Computed values

Task: estimate the r2SCAN+rVV10 on rev-vdW-DF2 geometries result for an ordered monolayer of the carboxylic acid C5H10O2 (R-COOH → RCOO* + H*, R = butyl, H* on a surface anion) on α-Al2O3 (surface orientation (1-102), no adsorbates) (2.74 molecules per nm², 2 per cell) (remark: not checked against measurements).
Answer: grafting energy per molecule from the vapour onto the ungrafted surface (favourable when negative) -3.46 eV